- IGZO (P2/m, no. 10), Zn_Ga–Zn_Ga, row-ordered Ga/Zn, charge state +1, S = 3/2, approximate Cs symmetry: DD-PBE0 on HSE06 geometries net spin on all the Ga atoms -0.02 electrons, net spin on all the In atoms -0.01 electrons, net spin on all the O atoms 3.00 electrons, net spin on all the Zn atoms 0.04 electrons
- wurtzite gallium nitride (P63mc, no. 186), H_i–V_Ga, q = +1, S = 3/2, approximate Cs symmetry: DD-PBE0 on HSE06 geometries (remark: a state with opposed spins is lower; the ground state is unsure) net spin on all the Ga atoms -0.02 electrons, net spin on all the H atoms 0.04 electrons, net spin on all the N atoms 2.98 electrons
- monoclinic gallium oxide, V_O defect, net charge +1, electron spin 1/2, host O site with 3 bonds to Ga averaging 1.91 Å, symmetry close to Cs: r²SCAN on HSE06 geometries (remark: this charge is never the stable one) net spin on all the Ga atoms 0.62 electrons, net spin on all the O atoms 0.38 electrons